amorphous gallium-zinc oxide (1:1 Ga:Zn), Ga atom (bonded to 4 O; 3.54 Å from the defect) at interstitial H (charge +1; as a hydroxyl; nearest metals Ga at 2.4 Å, Zn at 2.6 Å, Ga at 2.7 Å, Zn at 2.9 Å and Ga at 3.1 Å) / HSE06 on r2SCAN geometries (remark: such values missed their lab check; a learned potential made the glass) / quadrupole interaction constant C_Q of the ⁷¹Ga nucleus 24.6 MHz
one Ta atom on free-standing pristine monolayer 1H-MoS2, at 2% biaxial tension, where it lands, in a periodic sheet of 81 atoms / HSE06+rVV10 on r2SCAN+rVV10 geometries / HOMO energy relative to the vacuum level on the atom's side -5.22 eV / LUMO energy relative to the vacuum level on the atom's side -4.45 eV
In-vacancy defect close to the Al2O3-on-In0.5Ga0.5As(001) interface (In0.5Ga0.5As termination: As), 8.4 Å into the In0.5Ga0.5As from interface 2, the lower As-terminated (001) face of In0.5Ga0.5As against Al2O3, at a site bonded to 4 As / DFT-HSE06 (remark: one site in one model; the defect moves or rebonds away from this site) / integrated spin density in charge state +3 0.00 μB / shortest As–As internuclear distance across the vacancy with defect charge q = +3 2.47 Å
H-terminated Si(100)-(2×1) (one H per dimer atom), etch step (*Si)2(*SiH)Si• + IF5(g) → (*Si)2(*SiH)SiF + IF4(g) (the dangling bond taking F from IF5), 1.18 nm² cell / rev-vdW-DF2//r2SCAN+rVV10 (remark: r2SCAN+rVV10 missed its lab check on barriers; other bonds change too; semilocal DFT tends to lower or remove radicals' barriers) / reverse activation energy relative to the adsorbed products 2.86 eV / overall reaction barrier, taken as the greatest climb from any state to a later one on the energy profile including desorption 1.31 eV
A-type La2O3, Zn substitutional on La (Zn_La), charge 0, spin 1/2, about Cs symmetry, nucleus: O with 5 La at 2.70 to 2.80 Å and 3 O at 2.97 to 3.11 Å, with the most spin / DFT-HSE06 (remark: a lower, rearranged state exists) / isotropic hyperfine interaction with the oxygen-17 nucleus -39.6 MHz / uniaxial hyperfine constant b of the oxygen-17 nucleus (A∥ = a + 2b) -126 MHz / ¹⁷O nuclear quadrupole coupling e²Qq/h -16.0 MHz / η_EFG 0.01 / spin-up minus spin-down electron count in the atom's Voronoi cell 0.890 electrons / site-projected net spin of s character (PAW sphere) 0.012 electrons
orthorhombic Mo2C [Pbcn, No. 60], Ir diffusion via vacancies, on Mo's site, paired with a vacancy of Mo, axes a < c < b / DFT-r2SCAN / Q_Bader(Ir), lowest-energy state -0.23 e / μ(Ir) in the lowest-energy state 0 μB / relaxation volume in the lowest-energy state -5.4 Å^3 / minimum Ir-C distance in the ground state 2.06 Å
amorphous indium-zinc oxide (5:1 In:Zn), In atom (neighbours O at 2.04, 2.11, 2.31 and 2.39 Å; H at 1.78 Å; nearest metal In at 3.23 Å; 1.78 Å from the defect) at an O vacancy holding one H (charge +1; as H on metal; the missing O was bonded to 3 In; nearest metals In at 2.1 Å, In at 2.3 Å, In at 2.4 Å, Zn at 3.1 Å and In at 3.8 Å) / LAK ΔSCF on r2SCAN geometries (remark: not checked against measurements; a learned potential made the glass; without the cell's charged background, about 0.2 eV higher per unit of positive charge) / E_B(In 3d) − ⟨E_B(In 3d, defect-free film)⟩ 0.43 eV
elementary step MoF5* → MoF4* + F* on the Si termination of tetragonal MoSi2(112) at 6.5 nm⁻² Cl precoverage, 1.24 nm² cell / rev-vdW-DF2 (remark: this method missed its lab check on clean surfaces' barriers; the surface itself rearranges; the layer rearranges into a higher form than its reference, and a lower one may exist; may include a further rebuilding of the surface) / energy barrier for the surface reaction from the adsorbed initial state 0.46 eV / transition-state energy referenced to the vapour-phase reactant -0.74 eV
sapphire (Al2O3), Cl–Cl defect pair (Cl_O–Cl_O), in its lowest form at each charge / DD-r2SCAN (remark: not checked against measurements) / (0/+2) CTL above the VBM 8.49 eV / pressure coefficient of the energy separation from the VBM up to the (+2/0) level 21 meV/GPa / d(E_C − E_T)/dp, +2/0 level 29 meV/GPa
bixbyite In2O3 [Ia-3, No. 206], Te substitutional on O (Te_O), in its lowest form at each charge / DFT-HSE06 (remark: not checked against measurements) / hydrostatic strain-induced shift in formation energy for charge state q = 0 at ΔV/V = -1.5% 428 meV / hydrostatic strain-induced shift in formation energy for charge state q = 0 at ΔV/V = +1.5% -422 meV / E_f(ε) − E_f(0) for charge state q = 0, biaxial strain ε = -2% in the (001) plane, most favorable orientation 425 meV / E_f(ε) − E_f(0) for charge state q = 0, biaxial strain ε = +2% in the (001) plane, most favorable orientation -673 meV / change in defect formation energy at -1% strain under uniaxial stress along [110] for charge state 0, most favorable orientation 39 meV / change in defect formation energy at +1% strain under uniaxial stress along [110] for charge state 0, most favorable orientation -175 meV
amorphous gallium-zinc oxide (1:2 Ga:Zn), O atom (bonded to 3 Ga; 3.10 Å from the defect) at interstitial H (charge +1; as a hydroxyl; nearest metals Zn at 2.3 Å, Zn at 2.5 Å, Ga at 2.6 Å, Zn at 2.8 Å and Ga at 2.9 Å) / HSE06 on r2SCAN geometries (remark: such values missed their lab check; a learned potential made the glass; includes a lasting rearrangement of the glass) / ¹⁷O quadrupole coupling constant (C_Q) -3.90 MHz
aqueous cleavage of the Zn-O bond of Zn(OH)(H2O)2-OGa(OH)2(H2O) (a cluster model of an oxide of In, Ga, Zn or Sn, such as IGZO or ITO) by water, 3 further explicit waters, in pure water, hydrolysis / ωB97M-V/SMD//B3LYP-D4 (remark: this method missed its lab check; includes the metal's uptake of water; the metal may hold too few waters; forms with a further bridge, which can be much lower, were left out) / Gibbs energy ΔG of the post-reactive complex relative to the reactants at infinite separation (25 °C) 4.5 kJ mol⁻¹